DFT results

At the hybrid DFT (HSE06) level, orthorhombic Nb2SnMgO8 (Amm2, orthorhombic) shows a calculated VBM–CBM gap of 3.32 eV. At the PET-OMAD-S (machine-learned potential) level, Zn5SeTe4 (C2/m) shows an incompressibility of 59 GPa.